Simulation summary

Q: What does DFT-r2SCAN give for monoclinic Y<sub>2</sub>Re<sub>2</sub>CSi<sub>2</sub> (#12) (under 12 GPa)?
A: The longest distance from Si to its first shell of neighbours is 2.443 Å and the change in volume is -6.657 %.

Q: What does rVV10 give for rhombohedral FeI<sub>3</sub> (#148) (with the lattice vectors of RuI<sub>3</sub>)?
A: The density of states within about 0.2 eV of the Fermi level is 1.504 states/eV per atom, the spin polarisation near the Fermi level is -15.69 % and the largest spin moment on one atom is 3.432 μB.

Q: What does DFT-r2SCAN give for MgLaNO (Pca21)?
A: The calculated smallest direct gap is 1.865 eV.

Q: What does BEEF-vdW give for TaPt6Pb (Cmmm) (Cmmm order)?
A: The density of states within about 0.4 eV of the Fermi level is 0.588 states/eV per atom.

Q: What does optB88-vdW give for trigonal PtTiNb<sub>2</sub>S<sub>8</sub> (#156) (under 1.5 GPa)?
A: The calculated band gap is 0.0 eV.

Task: estimate the MACE-MPA-0 (machine-learned potential) result for trigonal Ag<sub>2</sub>CoAl<sub>3</sub> (#156).
Answer: lowest optical phonon at the zone centre (negative if imaginary) 38.88 cm⁻¹

Q: What does DFT-r2SCAN give for rhombohedral Mg<sub>4</sub>Zn<sub>3</sub>O<sub>7</sub> (#160) (-1.5% isotropic strain within the (11-20) plane)?
A: The hole mass (harmonic mean over directions) is 1.288 m_e, the energy relative to the unstrained cell is 5.257 meV/atom and the mean in-plane stress, positive in tension is -5.896 GPa.

Task: estimate the DFT-r2SCAN result for monoclinic K<sub>4</sub>NaLiB<sub>2</sub>P<sub>4</sub> (#8).
Answer: lattice constant a 12.17 Å, lattice constant b 4.917 Å, lattice constant c 11.99 Å, density 1.778 g/cm³, mean distance to the nearest neighbour 2.389 Å and β of the conventional cell 120.3 °

Task: estimate the DFT-r2SCAN result for orthorhombic Zn<sub>3</sub>N<sub>2</sub> (#69) (uniaxially strained by -2.4% along [001]).
Answer: density of states within about 0.2 eV of the Fermi level 0.052 states/eV per atom, energy relative to the unstrained cell 6.232 meV/atom and uniaxial stress, positive in tension -7.593 GPa

Task: estimate the DFT-HSE06 result for rhombohedral GeSb<sub>6</sub>S<sub>10</sub> (#166) (-3% isotropic strain within the (0001) plane).
Answer: calculated band gap 0.8 eV

Q: What does DFT-PBEsol give for L12 Pt<sub>3</sub>Sn (#221)?
A: The reflectance at 589 nm is 62.38 %, the refractive index at 589 nm is 4.657, the extinction coefficient at 589 nm is 4.184 and the extinction coefficient at 193 nm is 2.135.

Q: What does DFT-r2SCAN give for Ca2Ru2Zn (Immm)?
A: The formation energy is -0.1 eV/atom.

Task: estimate the rVV10 result for PtAu4 (Immm).
Answer: density of states within about 0.2 eV of the Fermi level 0.377 states/eV per atom

Q: What does DFT-r2SCAN give for orthorhombic Rb<sub>2</sub>SiSb<sub>2</sub> (#72) (+0.5% isotropic strain within the (010) plane)?
A: The energy relative to the unstrained cell is 0.280 meV/atom and the mean in-plane stress, positive in tension is 0.228 GPa.

Q: What does DFT-HSE06 give for tetragonal InScAl<sub>2</sub>N<sub>4</sub> (#119) (with the lattice vectors of YScAl<sub>2</sub>N<sub>4</sub>)?
A: The calculated smallest direct gap is 2.785 eV and the hole mass (harmonic mean over directions) is 0.412 m_e.

Task: estimate the MACE-MPA-0 (machine-learned potential) result for LaAuAl (C2/m).
Answer: formation energy -0.7 eV/atom

Q: What does BEEF-vdW give for tetragonal PbCuAsS<sub>4</sub> (#82) (33% unlike-species pairs, I-4 ordering) (remark: doubtful: it includes the strain energy of another functional's geometry)?
A: The energy relative to the I-4 order with 100% unlike pairs is 87.64 meV/atom.

Q: What does PET-MAD-S 1.6 (machine-learned potential) give for MgSiB4 (P6/mmm)?
A: The elastic constant C44 is 76.06 GPa, the Poisson's ratio (Hill average) is 0.184, the longitudinal speed of sound in a polycrystal is 10.73 km/s, the transverse speed of sound in a polycrystal is 6.677 km/s and the elastic Debye temperature is 1058 K.

Task: estimate the MACE-MPA-0 (machine-learned potential) result for orthorhombic HfNb<sub>2</sub>Mo (#71) (remark: without LO-TO splitting).
Answer: highest zone-center phonon frequency 200 cm-1

Q: What does DFT-PBEsol give for In2GaBNP3 (P1) (+2% biaxial strain in the (010) plane)?
A: The calculated smallest direct gap is 0.215 eV.

Task: estimate the DFT-r2SCAN result for cubic Pb<sub>2</sub>ScBiO<sub>6</sub> (#225).
Answer: mean electron effective mass 0.44 m_e

Task: estimate the DFT-PBEsol result for tetragonal CdZr<sub>2</sub>Mo (#123).
Answer: density of states within about 0.2 eV of the Fermi level 0.843 states/eV per atom

Q: What does PET-MAD-S 1.6 (machine-learned potential) give for rhombohedral Cs<sub>3</sub>In<sub>3</sub>Sb<sub>2</sub> (#166)?
A: The formation energy is -0.3 eV/atom.

Task: estimate the PET-OMat-S (machine-learned potential) result for monoclinic V<sub>10</sub>CuAu (#12) (applied [010]–[100] shear of +3%).
Answer: energy relative to the unstrained cell 2.446 meV/atom and shear stress 1.931 GPa